Simulation summary

With transition-state theory on r²SCAN+rVV10, we obtain for the reaction RuCpEt(CO)2 → C9H9O2Ru* + H* (by C-H scission, with the H going to the surface's N; RuCpEt(CO)2 = dicarbonyl(cyclopentadienyl)(ethyl)ruthenium) on clean TiN(100) surface (1.16 nm² cell, gas at 10 Pa) (remark: this method missed its lab check on sticking probabilities; the product can fall back, so it assumes a further step that takes 1 s; with estimated vibrations) a log10 of the net rate per site in s⁻¹, ignoring competing reactions (150 °C) of -16.1, a log10 of the net rate per site in s⁻¹, ignoring competing reactions (250 °C) of -13.2, a log10 of the net rate per site in s⁻¹, ignoring competing reactions (350 °C) of -12.6 and a log10 of the net rate per site in s⁻¹, ignoring competing reactions (450 °C) of -13.1. With transition-state theory on r²SCAN+rVV10, we obtain for the reaction O-[C3H9Si]* + HfCl4 → O-HfCl3* + [C3H9Si]Cl at a full inhibitor layer of (dimethylamino)trimethylsilane (bound by SiMe3(NMe2) + H* → SiC3H9* + C2H7N; 3.1 per nm²), less one molecule per cell, on hydroxylated monoclinic HfO2(-111) surface with 2.3 terminal and 2.3 bridging OH groups per nm² (1.31 nm² cell, gas at 10 Pa) (remark: not checked against measurements; the reference layer relaxed to a lower form; with estimated vibrations) a log10 of the net rate per site in s⁻¹, ignoring competing reactions (150 °C) of -4.7, a log10 of the net rate per site in s⁻¹, ignoring competing reactions (250 °C) of -1.3 and a log10 of the net rate per site in s⁻¹, ignoring competing reactions (350 °C) of 1.0. Calculations on the reaction Hf(OtBu)4 → Hf(OtBu)3* + OtBu* (Hf(OtBu)4 = tetrakis(tert-butoxo)hafnium) on Ru(0001) with O adatoms occupying 25% of the hcp hollow sites in a (2×2) array (1.76 nm² cell) with rev-vdW-DF2//r²SCAN+rVV10 (remark: r2SCAN+rVV10 missed its lab check on barriers; the saddle covers only part of the step; the saddle may be that of another motion) yield a transition-state energy (relative to the separated reactants) of -1.17 eV. With transition-state theory on rev-vdW-DF2//r²SCAN+rVV10, we obtain for the reaction RuO4 → RuO4* (between the inhibitors) at a full inhibitor layer of octylphosphonic acid (bound by OctPO3H2 → PC8H18O3* + ½ H2; 5.4 per nm²), less one molecule per cell, on clean (111) facet of Cu (1.48 nm² cell, gas at 10 Pa) (remark: not checked against measurements; from a constrained structure, not a true saddle; the inhibitors move aside, over an unknown barrier; the reference layer relaxed to a lower form; the top may be a constrained point on the way into the layer; with estimated vibrations) a log10 of the net rate per site in s⁻¹, ignoring competing reactions (150 °C) of -1.5, a log10 of the net rate per site in s⁻¹, ignoring competing reactions (250 °C) of -1.1 and a log10 of the net rate per site in s⁻¹, ignoring competing reactions (350 °C) of -0.9. With transition-state theory on rev-vdW-DF2//r²SCAN+rVV10, we obtain for the reaction MoO2Cl2 → MoOCl2* + O* at a full inhibitor layer of butanethiol (bound by BuSH → C4H9S* + ½ H2; 5.9 per nm²), less one molecule per cell, on clean (110) facet of Mo (1.54 nm² cell, gas at 10 Pa) (remark: not checked against measurements; from a constrained structure, not a true saddle; its electronic state is in doubt; the adsorbed precursor is ionized, so this holds only at about one per cell; the top may be a constrained point on the way into the layer; with estimated vibrations) a Arrhenius activation energy of the reaction from the adsorbed state (400 °C) of 0.21 eV and a log10 of the rate constant of the reaction from the adsorbed state in s⁻¹ (400 °C) of 10.6. Calculations on the initial uptake of bis(ethylcyclopentadienyl)ruthenium with no inhibitor on bare tetragonal W2N(001), of the β-Mo2N type versus methylated amorphous SiO2 (a model of SiOCH), with 2.8 Si-CH3 and 1.4 OH per nm² (precursor at 10 Pa) with transition-state theory on r²SCAN+rVV10 (no better than guessing on published processes) (remark: this method missed its lab check on sticking probabilities; first steps on ideal surfaces, not a film's selectivity; one patch of a glass that a learned potential made; the limits are for a further step that takes 1 s or no time; the slab has a lower form; the slab may have a lower form; this approach missed its lab check on selectivity; uptake on SiOCH may be too high; uptake on W2N(001) may be too high) yield a lower limit of log10 of the uptake rate on W2N(001) over that on SiOCH (150 °C) of 18.8 and a upper limit of log10 of the uptake rate on W2N(001) over that on SiOCH (150 °C) of 22.8. With transition-state theory on optB88-vdW//r²SCAN+rVV10, we obtain for the reaction MoF6 → MoF5* + F* at a full inhibitor layer of ethanol (bound by EtOH + OH* → C2H5O* + H2O; 5.4 per nm²), less one molecule per cell, on amorphous Al2O3 with 7.2 OH per nm² (1.11 nm² cell, gas at 10 Pa) (remark: not checked against measurements; one patch of a glass that a learned potential made; the inhibitors move aside, over an unknown barrier; the slab has a lower form; with estimated vibrations) a log10 of the rate constant of the reaction from the adsorbed state in s⁻¹ (400 °C) of 2.4. With ωB97M-V//r²SCAN+rVV10, we obtain for the reaction C3H9Si* + HNMe2 → C5H15NSi + H* (HNMe2 = dimethylamine) at a full inhibitor layer of (dimethylamino)trimethylsilane (bound by SiMe3(NMe2) + H* → SiC3H9* + C2H7N; 0.7 per nm²) on SiOCH model surface of methylated a-SiO2 (2.8 Si-CH3/nm², 1.4 OH/nm²) (1.45 nm² cell) (remark: r2SCAN+rVV10 missed its lab check on layers' densities and losses; a higher saddle may lie on the way; one patch of a glass that a learned potential made; the slab may have a lower form) an activation barrier (from the adsorbed state) of 1.08 eV and a transition-state energy (relative to the separated reactants) of 0.71 eV. Calculations on the reaction Ru(dmbd)(CO)2* + H2 → RuH(CO)2(dmbd·H)* on hydroxylated monoclinic ZrO2(-111), with 4.5 bridging OH per nm², carrying the product of Ru(dmbd)(CO)3 → Ru(dmbd)(CO)2* + CO (1.33 nm² cell) with HSE06-D3(BJ)//r²SCAN+rVV10 (remark: not checked against measurements) yield a reaction energy (from the separated reactants to the adsorbed products) of 0.35 eV. Calculations on the reaction [C4H9O3P]* + MoCl5 → Cl* + [C4H9O3P]MoCl4* at a full inhibitor layer of butylphosphonic acid (bound by BuPO3H2 → PC4H10O3* + H*; 2.8 per nm²), less one molecule per cell, on native oxide of Co metal (wurtzite CoO(0001) model, 5.7 bridging OH groups per nm²) (1.40 nm² cell, gas at 10 Pa) with transition-state theory on optB88-vdW//r²SCAN+rVV10 (remark: not checked against measurements; a lower path may exist; an electron may have moved between the precursor and the surface; from a constrained structure, not a true saddle; in the adsorbed product the ligand only bridges to the surface; its electronic state is in doubt; the product can fall back, so it assumes a further step that takes 1 s; the reference layer relaxed to a lower form; the top may be a constrained point on the way into the layer; this method nearly closes the oxide's gap; with estimated vibrations) yield a log10 of the net rate per site in s⁻¹, ignoring competing reactions (250 °C) of 0.7, a log10 of the net rate per site in s⁻¹, ignoring competing reactions (400 °C) of 0.6 and a log10 of the net rate per site in s⁻¹, ignoring competing reactions (550 °C) of -1.1. Calculations on bis(ethylcyclopentadienyl)ruthenium adsorbed on a full inhibitor layer of aniline (bound by aniline + OH* → C6H6N* + H2O; 2.7 per nm²), less one molecule per cell, on OH-terminated a-MoO3 (4.1 OH/nm²) as a model for molybdenum native oxide (1.46 nm² cell) with transition-state theory on HSE06-D3(BJ)//r²SCAN+rVV10 (remark: not checked against measurements; one patch of a glass that a learned potential made; with estimated vibrations) yield a Arrhenius activation energy of molecular desorption (250 °C) of 0.98 eV, a log10 of the rate constant of molecular desorption in s⁻¹ (150 °C) of 6.6, a log10 of the rate constant of molecular desorption in s⁻¹ (250 °C) of 8.8 and a log10 of the rate constant of molecular desorption in s⁻¹ (350 °C) of 10.3. With transition-state theory on optB88-vdW//r²SCAN+rVV10, we obtain for bis(acetylacetonato)dioxomolybdenum adsorbed on a full inhibitor layer of butanethiol (bound by BuSH → C4H9S* + ½ H2; 6.1 per nm²) on clean (110) facet of W (1.48 nm² cell) (remark: not checked against measurements; with estimated vibrations) a Arrhenius activation energy of molecular desorption (250 °C) of 0.78 eV, a log10 of the rate constant of molecular desorption in s⁻¹ (150 °C) of 9.3, a log10 of the rate constant of molecular desorption in s⁻¹ (250 °C) of 11.1 and a log10 of the rate constant of molecular desorption in s⁻¹ (350 °C) of 12.3. With HSE06-D3(BJ)//r²SCAN+rVV10, we obtain for the reaction Ru(EtCp)* + H2 → RuH* + EtCpH on β-Si3N4(0001) with 6.0 OH and 6.0 NH per nm², carrying the product of O-H* + Ru(EtCp)(NC4H4) → O-Ru(EtCp)* + pyrrole (1.50 nm² cell) (remark: not checked against measurements; other bonds change too; the slab has a lower form) a reaction energy (from the separated reactants to the adsorbed products) of -0.64 eV, a reaction energy (from the separated reactants to the separated products) of 2.20 eV and a desorption energy of the gaseous product of 2.83 eV. With transition-state theory on rev-vdW-DF2//r²SCAN+rVV10, we obtain for the reaction O-[C3H9Si]* + MoCl5 → O-MoCl4* + [C3H9Si]Cl at a full inhibitor layer of (dimethylamino)trimethylsilane (bound by SiMe3(NMe2) + H* → SiC3H9* + C2H7N; 3.4 per nm²), less one molecule per cell, on Si(100)-2×1 fully covered by H–Si–Si–OH dimers with the same orientation along the row (1.18 nm² cell, gas at 10 Pa) (remark: not checked against measurements; an electron may have moved between the precursor and the surface; an unconfirmed saddle; its electronic state is in doubt; with estimated vibrations) a log10 of the net rate per site in s⁻¹, ignoring competing reactions (250 °C) of -11.4, a log10 of the net rate per site in s⁻¹, ignoring competing reactions (400 °C) of -9.1 and a log10 of the net rate per site in s⁻¹, ignoring competing reactions (550 °C) of -7.7. With transition-state theory on optB88-vdW//r²SCAN+rVV10, we obtain for the reaction [C6H6N]* + Ta(NMe2)5 → NMe2* + [C6H6N]Ta(NMe2)4* (Ta(NMe2)5 = pentakis(dimethylamido)tantalum) at a full inhibitor layer of aniline (bound by aniline → C6H6N* + ½ H2; 3.9 per nm²), less one molecule per cell, on uncovered cubic TaN(100) in a distorted form (1.54 nm² cell, gas at 10 Pa) (remark: not checked against measurements; from a constrained structure, not a true saddle; its electronic state is in doubt; the final products' energy is unknown; the ideal slab's distortion is peculiar to this cell; with estimated vibrations) a log10 of the net rate per site in s⁻¹, ignoring competing reactions (150 °C) of -65.2, a log10 of the net rate per site in s⁻¹, ignoring competing reactions (250 °C) of -53.8 and a log10 of the net rate per site in s⁻¹, ignoring competing reactions (350 °C) of -46.1. Calculations on the reaction Ru(chd)(CO)3 → Ru(chd)(CO)2* + CO* (Ru(chd)(CO)3 = tricarbonyl(1,3-cyclohexadiene)ruthenium) on OH-terminated disordered RuO2 layer on Ru(0001) at 3.8 OH/nm², modelling native ruthenium oxide (1.57 nm² cell, gas at 10 Pa) with transition-state theory on optB88-vdW//r²SCAN+rVV10 (remark: r2SCAN+rVV10 missed its lab check on sticking probabilities; a lower, reacted state exists; its electronic state is in doubt; one patch of a glass that a learned potential made; the product can fall back, so it assumes a further step that takes 1 s; with estimated vibrations) yield a log10 of the net rate per site in s⁻¹, ignoring competing reactions (150 °C) of -6.1, a log10 of the net rate per site in s⁻¹, ignoring competing reactions (250 °C) of -8.0, a log10 of the net rate per site in s⁻¹, ignoring competing reactions (350 °C) of -9.3 and a log10 of the net rate per site in s⁻¹, ignoring competing reactions (450 °C) of -10.2. Calculations on the reaction CoCp(CO)2 → Co(CO)2* + C5H5* (CoCp(CO)2 = dicarbonyl(cyclopentadienyl)cobalt) at a full inhibitor layer of butanethiol (bound by BuSH → C4H9S* + ½ H2; 6.1 per nm²) on clean (0001) facet of Co (1.47 nm² cell) with rev-vdW-DF2//r²SCAN+rVV10 (remark: not checked against measurements; the inhibitors move aside, over an unknown barrier; the top may be a constrained point on the way into the layer) yield a transition-state energy (relative to the separated reactants) of 3.82 eV and a shift of the transition-state energy by the inhibitor (inhibited less uninhibited surface, each at its best site) of 6.06 eV. With transition-state theory on optB88-vdW//r²SCAN+rVV10, we obtain for H2O adsorbed on a full inhibitor layer of acetylacetone (enol) (bound by Hacac → C5H7O2* + ½ H2; 2.4 per nm²) on clean (111) facet of Pt (1.67 nm² cell) (remark: r2SCAN+rVV10 missed its lab check on layers' densities and losses) a Arrhenius activation energy of molecular desorption (250 °C) of 0.29 eV, a log10 of the rate constant of molecular desorption in s⁻¹ (150 °C) of 12.0, a log10 of the rate constant of molecular desorption in s⁻¹ (250 °C) of 12.7 and a log10 of the rate constant of molecular desorption in s⁻¹ (350 °C) of 13.1. Calculations on the reaction O-H* + RuCp2 → O-Ru(C5H5)* + CpH (RuCp2 = bis(cyclopentadienyl)ruthenium) on hydroxylated rutile SnO2(110) surface, terminal OH density 4.7 nm⁻² and bridging OH density 4.7 nm⁻² (1.29 nm² cell, gas at 10 Pa) with transition-state theory on rev-vdW-DF2//r²SCAN+rVV10 (remark: this method missed its lab check on sticking probabilities; an electron probably moves on adsorption; other bonds change too; sensitive to the slab's thickness) yield a log10 of the net rate per site in s⁻¹, ignoring competing reactions (150 °C) of -17.1, a log10 of the net rate per site in s⁻¹, ignoring competing reactions (250 °C) of -12.9, a log10 of the net rate per site in s⁻¹, ignoring competing reactions (350 °C) of -10.1 and a log10 of the net rate per site in s⁻¹, ignoring competing reactions (450 °C) of -8.2. With transition-state theory on rev-vdW-DF2//r²SCAN+rVV10, we obtain for H2 adsorbed on amorphous Ta2O5 (4.7 OH per nm²) that has undergone O-H* + MoOCl4 → O-MoOCl3* + HCl (1.27 nm² cell) (remark: not checked against measurements; one patch of a glass that a learned potential made; the precursor's own reaction is doubtful; the slab has a lower form) a log10 of the rate constant of molecular desorption in s⁻¹ (250 °C) of 13.0, a log10 of the rate constant of molecular desorption in s⁻¹ (350 °C) of 13.0 and a log10 of the rate constant of molecular desorption in s⁻¹ (450 °C) of 13.0. Calculations on bis(ethylcyclopentadienyl)ruthenium adsorbed on clean (111) facet of Rh (0.99 nm² cell) with transition-state theory on optB88-vdW//r²SCAN+rVV10 (remark: not checked against measurements; crowded by its periodic images; its electronic state is in doubt; r2SCAN+rVV10's magnetism here may be an artefact; the adsorbed molecule has a nearly broken bond) yield a Arrhenius activation energy of molecular desorption (250 °C) of 2.32 eV, a log10 of the rate constant of molecular desorption in s⁻¹ (150 °C) of -9.2, a log10 of the rate constant of molecular desorption in s⁻¹ (250 °C) of -3.9, a log10 of the rate constant of molecular desorption in s⁻¹ (350 °C) of -0.3 and a log10 of the rate constant of molecular desorption in s⁻¹ (450 °C) of 2.2. With r²SCAN+rVV10, we obtain for HfCl4 adsorbed on a full inhibitor layer of butanethiol (bound by BuSH + OH* → C4H9S* + H2O; 5.5 per nm²), less one molecule per cell, on hydroxylated wurtzite ZnO(0001) (5.6 bridging OH/nm²) (1.44 nm² cell) (remark: not checked against measurements; includes a rearrangement of the surface; the polar slab has an unscreened field) a molecular adsorption energy (negative if bound) of -0.86 eV.